HSE06@PBE gives orthorhombic GeSi3 (space group Pmn2_1, #31) a computed band gap of 1.10 eV.